Calculated properties

r2SCAN+rVV10 predicts that C<sub>14</sub>H<sub>8</sub>Cl<sub>2</sub>CuO<sub>4</sub> [P2<sub>1</sub>/c, #14] has a nearest neighbours (H–C) of 1.08 Å, a nearest neighbours (C–O) of 1.25 Å, a nearest neighbours (C–C) of 1.37 Å, a nearest neighbours (C–Cl) of 1.74 Å and a nearest neighbours (Cu–O) of 1.91 Å.
r2SCAN predicts that MgFe<sub>6</sub>As<sub>4</sub> [P-6m2, #187] has a nearest neighbours (Fe–As) of 2.37 Å and a nearest neighbours (Mg–As) of 2.82 Å.
r2SCAN+rVV10 gives zirconium(IV) sulfide (ZrS<sub>2</sub>) [P6<sub>3</sub>/mmc, #194] a nearest neighbours (Zr–S) of 2.56 Å.
r2SCAN gives Ca<sub>5</sub>Ga<sub>2</sub>Bi [I4/mcm, #140] a nearest neighbours (Ga–Ga) of 2.59 Å, a nearest neighbours (Ca–Ga) of 3.10 Å and a nearest neighbours (Ca–Bi) of 3.43 Å.
r2SCAN+rVV10 predicts that BaP<sub>3</sub> [C2/m, #12] has a nearest neighbours (P–P) of 2.19 Å and a nearest neighbours (Ba–P) of 3.21 Å.
r2SCAN+rVV10 gives AuInCl<sub>4</sub> [I-4, #82] a nearest neighbours (In–Cl) of 2.39 Å and a nearest neighbours (Au–Cl) of 2.55 Å.
r2SCAN predicts that KNaAmTaO<sub>5</sub> [P4/nmm, #129] has a nearest neighbours (Ta–O) of 1.84 Å, a nearest neighbours (Na–O) of 2.27 Å, a nearest neighbours (Am–O) of 2.47 Å and a nearest neighbours (K–O) of 2.87 Å.
r2SCAN+rVV10 gives C<sub>14</sub>H<sub>13</sub>NO<sub>5</sub> [P-1, #2] a nearest neighbours (C–H) of 1.08 Å, a nearest neighbours (C–O) of 1.21 Å, a nearest neighbours (C–C) of 1.38 Å and a nearest neighbours (C–N) of 1.41 Å.
r2SCAN gives Y<sub>2</sub>Co<sub>2</sub>In [C2/c, #15] a nearest neighbours (Co–Co) of 2.19 Å, a nearest neighbours (Co–In) of 2.71 Å and a nearest neighbours (Y–Co) of 2.94 Å.
r2SCAN+rVV10 gives AsSe2 [P21] a nearest neighbours (Se–Se) of 2.34 Å and a nearest neighbours (As–Se) of 2.38 Å.
r2SCAN gives Ca<sub>3</sub>Pt<sub>2</sub>Zn<sub>9</sub> [Immm, #71] a nearest neighbours (Zn–Zn) of 2.55 Å, a nearest neighbours (Pt–Zn) of 2.61 Å and a nearest neighbours (Ca–Zn) of 2.99 Å.
r2SCAN predicts that HfAsP [P4/nmm, #129] has a nearest neighbours (P–P) of 2.56 Å, a nearest neighbours (Hf–P) of 2.73 Å and a nearest neighbours (Hf–As) of 2.75 Å.